First-principles data

Within HSE06 hybrid DFT, TiSi2O6 (space group Fdd2) is found to have a calculated least direct gap of 6.35 eV.